AlN(0001), with three F for every four top Al atoms, surface Al atom (bonded to 3 N; 2.0 Å below the adsorbate-free surface's top heavy atom) beside intact adsorbed SiH2Cl2, coverage 1.00 per nm²
functional: r²SCAN ΔSCF on r²SCAN+rVV10 geometries
remark: its lab check passed, but had no case like this; the slab has an unscreened polarization field; the slab's own field lowers the top's lines by roughly 0.55 eV against the substrate's; at best metastable, as a reacted form is lower; a bond of the surface opens
core-level Al 2p3/2 binding-energy shift (relative to the substrate's own line): 0.69 eV
initial-state part of the Al 2p3/2 shift (relative to the substrate's own line): 0.48 eV